## alpha-quartz germanium(IV) oxide, pair made of an Al atom occupying a Ge lattice site and a N atom occupying an O lattice site, charge +1, spin 1/2, about C1 symmetry, nucleus: Ge with 4 O at 1.72 to 1.88 Å, 2.92 Å from the atom with the most spin
DD-PBE0 on HSE06 geometries results
e²qQ/h of ⁷³Ge: -59.8 MHz
local spin population from Voronoi analysis: 0.001 electrons